r2SCAN meta-GGA predicts that MnVO4 (space group Cmmm) has a ΔHf of -2.37 eV per atom.

MACE-MPA-0 (machine-learned potential) gives Co2PtPd8 (space group C2/m) an atomic volume of 14.7 Å³/atom.

DFT (PBEsol) gives Hf4NbC5 (space group I4/m) a density of states N(E) averaged over approximately EF ± 0.2 eV of 0.205 states/eV per atom.

rSCAN gives Ti5Ga3 (space group Cmmm) a density of states N(E) averaged over approximately EF ± 0.2 eV of 0.863 states/eV per atom.

rVV10+SOC gives SiMnSe4 (space group C2/m) a magnetic moment of 0.46 μB per atom.

GAM predicts that FeIr4In3 (space group P4/mmm) ((001) plane strained biaxially by +1.2%) (remark: doubtful: it relaxed to a cell whose proportions differ from the given one's by over 8%) has a magnetic moment of 0.59 μB per atom.

TM predicts that MgAu2Al (space group Fm-3m) has a density of states N(E) averaged over approximately EF ± 0.2 eV of 0.255 states/eV per atom.

TM gives BaLa2Co (space group R-3m) an atomic volume of 35.9 Å³/atom.

HSE06 hybrid DFT gives BaMnSb2O8 (space group C2/m) (spin spiral, turn angle 120°) a magnetic moment of 0.00 μB per atom.

B1WC gives SnSbSe (space group Pnna) a calculated energy gap of 1.72 eV.

r2SCAN meta-GGA gives LuNbS4 (space group C2/c) a mh* (harmonic average over directions) of 0.434 m_0.

GW (G₀W₀@HSE06) predicts that Bi2Si3O9 (space group P63/m) has a calculated energy gap of 6.06 eV.

HSE06@PBE gives lead sulphite (space group P21/m) (shear strain of +1.2% between the [010] and [100] directions) a calculated smallest direct gap of 4.362 eV.

PBEsol+D3(BJ) gives sphalerite (zinc(II) sulfide) a ΔHf of -0.88 eV per atom. As measured, ZnS (F-43m) has a formation enthalpy of -1.068 eV/atom (sphalerite, 298 K).

RPA@PBEsol predicts that CaMn2C2 (space group Fddd) (no spin) (remark: doubtful: it includes the strain energy of another functional's geometry) has an energy relative to the FM-initialized state of 37.97 meV per Mn atom.

DFT-LDA gives HoSeH (space group P-6m2) (remark: not the ground state) a density of states N(E) averaged over approximately EF ± 0.2 eV of 4.438 states/eV per atom, an avg. Fermi velocity vF of 0.252 10⁵ m/s, a spin polarization near EF of -98.52 % and a largest on-site spin moment of 3.797 μ_B.

PBEsol+DMFT gives Co9B2Ge4 (space group I-42m) (+1.5% strain applied along the [001] axis) a largest paramagnetic-state d-shell local moment at long times of 0.274 μ_B, an instantaneous d-shell moment (maximum over sites) of 1.425 μ_B and a quasiparticle mass renormalization of 1.551.

r2SCAN meta-GGA predicts that Hf4NbCrN6 (space group Amm2) (remark: doubtful: two programs disagree under PBEsol) has a spin polarization near EF of 11.62 % and a largest on-site spin moment of 2.855 μ_B.

HSE06 hybrid DFT gives Ta6CrOsRu4 (space group Immm) a calculated energy gap of 0.00 eV.

MN15-L gives KRuO3 (space group R-3) a density of states N(E) averaged over approximately EF ± 0.2 eV of 0.478 states/eV per atom.

r2SCAN meta-GGA predicts that Tl2GeSe3 (space group P-1) (remark: doubtful) has an electron band mass of 0.44 m_0.

DFT (PBEsol) predicts that Bi2S2Se (space group Immm) has a ΔHf of -0.32 eV per atom.

DFT (PBEsol) gives Ge3Pb4C5 (space group P3m1) a density of states N(E) averaged over approximately EF ± 0.4 eV of 0.299 states/eV per atom.

GAM gives FeTl5Cd (space group Ama2) a density of states N(E) averaged over approximately EF ± 0.4 eV of 0.720 states/eV per atom, a spin polarization near EF of -44.72 % and a largest on-site spin moment of 2.950 μ_B.

r2SCAN meta-GGA gives Ca2YSe3 (space group P-3m1) (cell parameters taken from Ca2YS3) a mean nearest-neighbour distance of 2.809 Å and a mean bond length between the Se site and its 6 nearest neighbours of 2.812 Å.

HSE06 hybrid DFT gives In2Ga2BAs5 (space group Cm) (-1% strain applied along the [100] axis) a calculated energy gap of 0.89 eV.

r²SCAN+rVV10 predicts that HfPtVS6 (space group P312) has a calculated energy gap of 0.00 eV.

DFT-LDA gives In4GaAsSb4 (space group Imm2) an atomic volume of 31.5 Å³/atom.

r2SCAN meta-GGA gives Li4CuBr5 (space group R3m) (-1% uniaxial strain along [11-20]) a mh* (harmonic average over directions) of 1.304 m_0, an elastic strain energy of 0.147 meV atom⁻¹ and a σ_uniaxial (tensile > 0) of -0.269 GPa.

r2SCAN meta-GGA predicts that AuBi (space group P63/mmc) has a density of states N(E) averaged over approximately EF ± 0.2 eV of 0.379 states/eV per atom.

DFT-LDA gives TaPt6Sn (space group P4/mmm) ((001) biaxial strain, ε∥ = -4.5%, ε⊥ = 0) a density of states N(E) averaged over approximately EF ± 0.2 eV of 0.573 states/eV per atom.

RPA@r²SCAN predicts that HfPt2S3Se3 (space group P3m1) has a ΔHf of -0.79 eV per atom.